* orthorhombic Na3Cs3H4F2 (Amm2): HSE06 calculated band gap 2.75 eV
* orthorhombic Ni2Ir2W3Mo (Fmm2): PBEsol+DMFT calculated band gap 0.00 eV
* orthorhombic AuAgCa2 (Amm2): HSEsol+SOC calculated band gap 0.00 eV
* orthorhombic Pb3ZnS2Se2 (Pmm2): HSE06 calculated band gap 0.59 eV